DFT results

Compound, Space group, Method, Result
Li2BiNbO6, R3, revPBE, volume per atom 11.9 Å3/atom
ordered LiGaSi0.5Ge0.5, P-4m2, r2SCAN meta-GGA, elastic Debye temperature θD 437.7 K